DFT results

We ran PBE0-D3(BJ)/SMD//B3LYP-D4 on HF attack in aqueous solution that breaks the Si–Si bond of the silicon model compound SiH3-SiH3 (6 further explicit waters, etchant at 1 mol/L, associative path) (remark: this method missed its lab check) and found that its Gibbs energy of the reactant complex relative to the separated reactants (25 °C) is 29.6 kJ/mol, its Gibbs energy of the first transition state relative to the separated reactants (Si-F forms, 25 °C) is 81.8 kJ/mol, its Gibbs energy of the intermediate relative to the separated reactants (adduct, 25 °C) is 69.1 kJ/mol, its Gibbs energy of the second transition state relative to the separated reactants (Si-Si breaks and 2 H transfers, 25 °C) is 102.7 kJ/mol and its Gibbs energy of the product complex relative to the separated reactants (25 °C) is -30.8 kJ/mol.

We ran HSE06 on the Cu–La complex (Cu(i)–La(Hf)) in baddeleyite-type HfO2 (net spin 1 μB at charge +1 and 0 μB at charge 0) and found that its transition level above valence band (+1/0) is 2.65 eV and its transition level below conduction band (+1/0) is 3.07 eV.

When an added B atom (bonded to 1 O at 1.35 Å and 2 Si at 2.08 Å; 1.0 Å into the Si from the Si/SiO2 interface at the channel's lower face) at a Si dangling bond (backed by two Si and one O) with B in place of the Si (charge 0; 1.0 Å into the Si from the Si/SiO2 interface at the channel's lower face) in a stack of La-doped HfO2/SiO2 bilayer on the Si(001) substrate is calculated with r2SCAN ΔSCF on HSE06 geometries (remark: atoms' shifts narrowly missed their lab check; one small model of the interface), the core-level B 1s binding energy (from the valence band maximum of Si, calibrated to one measured line) is 189.76 eV.

We ran HSE06 on V_Ga near the HfO2/(0001)-oriented GaN interface (6.1 Å into the GaN from interface 1, the Ga face, (0001), of GaN against HfO2, at a site bonded to 4 N) (remark: one site in one model) and found that its net spin moment (charge state -3) is 0.00 μB and its shortest distance across the vacancy, N-N (charge state -3) is 3.42 Å.